Computed values

formula & symmetry & system & theory & result \\
\hline
Co$_{2}$AlSi$_{2}$ & P$\bar{3}$m1 & +2% equibiaxial strain in (0001) & DFT-PBEsol & density of states within about 0.2 eV of the Fermi level 0.325 states/eV per atom; energy relative to the unstrained cell 10.88 meV/atom; mean in-plane stress, positive in tension 6.939 GPa \\
YCuSn & P6$_{3}$mc & fixed ZrCuSn cell & WC & density of states within about 0.2 eV of the Fermi level 0.213 states/eV per atom \\
CdSn4SeTe4 & I4mm & - & HISS & density of states within about 0.2 eV of the Fermi level 0.041 states/eV per atom \\
Pt4Pd3Al & I4/mmm & - & DFT (LDA) & density of states within about 0.2 eV of the Fermi level 1.116 states/eV per atom \\
Zr8CN & Fm-3m & - & TPSS & density of states within about 0.2 eV of the Fermi level 1.012 states/eV per atom \\
Hf$_{2}$TaWC$_{4}$ & Cmmm & - & v2-sregTM & density of states within about 0.2 eV of the Fermi level 0.298 states/eV per atom \\
Ga$_{3}$B$_{2}$P$_{3}$Sb$_{2}$ & R3m & (0001)-plane biaxial strain: +1%, cell clamped out of plane & SCAN+rVV10 & density of states within about 0.2 eV of the Fermi level 0.101 states/eV per atom \\
Ir & I4/mmm & - & vdW-DF3-opt1 & density of states within about 0.2 eV of the Fermi level 1.192 states/eV per atom; mean Fermi velocity 6.617 10⁵ m/s \\